First-principles data

We ran r²SCAN on Ti3MoCN3 [Amm2] (remark: doubtful: it includes the strain energy of another functional's geometry) and found that its formation energy per atom is -1.37 eV per atom.

When monoclinic InGaSnO5 [P2/m] is calculated with LAK (remark: doubtful: it includes the strain energy of another functional's geometry), the formation energy per atom is -2.08 eV per atom.

We ran MACE-MPA-0 (machine-learned potential) on monoclinic LaScTa2O8 [P2] and found that its formation energy per atom is -3.36 eV per atom.

When trigonal ordered CuIn0.5Al0.5S2 [P-3m1] is calculated with r2SCAN+D3(BJ), the formation energy per atom is -0.70 eV per atom.

We ran PET-OMAD-S (machine-learned potential) on AgCuGa [I4mm] and found that its formation energy per atom is -0.03 eV per atom.

We ran LDA on 21R-SiC [R3m] and found that its formation energy per atom is -0.26 eV per atom. When SiC (phase not stated) is measured, the formation enthalpy is -65.3 kJ/mol (298 K, marked uncertain).

We ran GGA-PBE on triclinic Sc2Nb2AuAg [P-1] (P-1 order) and found that its formation energy per atom is -0.12 eV per atom.

We ran GGA-PBE on Cd3STe2 [I-4m2] and found that its formation energy per atom is -0.49 eV per atom.

When orthorhombic GaAlNP [Pmm2] is calculated with GGA-PBEsol (remark: doubtful: it includes the strain energy of another functional's geometry), the formation energy per atom is -0.59 eV per atom.

We ran WC on FeNiGeSi [P21] (remark: doubtful: it includes the strain energy of another functional's geometry) and found that its formation energy per atom is -0.40 eV per atom.

We ran WC on orthorhombic ordered W0.6Mo0.4N [Amm2] (remark: doubtful: it includes the strain energy of another functional's geometry) and found that its formation energy per atom is -0.61 eV per atom.

When trigonal ordered Sn3.5Ge1.5Pb [P3m1] is calculated with PBE+SOC (remark: doubtful: it includes the strain energy of another functional's geometry), the formation energy per atom is 0.09 eV per atom.

When AlAsO4 [P3121] is calculated with r²SCAN, the formation energy per atom is -2.21 eV per atom. Measurements on AlAsO4 (P3121) find a formation enthalpy of -1431.1 kJ/mol (298.15 K).

When rhombohedral Ti3Si3N8 [R3] is calculated with RPBE (remark: doubtful: it includes the strain energy of another functional's geometry), the formation energy per atom is -0.81 eV per atom.

We ran GGA-PBEsol on rhombohedral ordered Ga0.5Al0.5N [R3m] (R3m order with 38% unlike pairs) and found that its formation energy per atom is -1.01 eV per atom.

We ran PW91 on SnCdZn4O6 [R3] (remark: doubtful: it includes the strain energy of another functional's geometry) and found that its formation energy per atom is -1.28 eV per atom.